First-principles data

Crystal & Space group & System & Functional & Elastic strain energy [meV/atom] & Half-trace of the in-plane stress tensor (compression negative) [GPa] \\
\hline
Ni$_{2}$Sc$_{3}$Zn & P4/mmm, no. 123 & (100) in-plane biaxial strain of +2.4%, no out-of-plane cell relaxation & PET-OMat-S (machine-learned potential) & 11.45 & 4.307 \\